When the recoil ejection of H from the surface of initially bare Si(100), with buckled dimers (p(2×2)), then modified (added H: 8.5 per nm²) (kick along the outward normal to the H atom, which has 1 H-Si bond to the surface and is outermost, 1.18 nm² cell at 0 K) is calculated with DFT (r2SCAN), the bond length d_H–Si to the substrate before the impulse is 1.49 Å and the initial Bader charge of the H recoil atom is -0.61 e.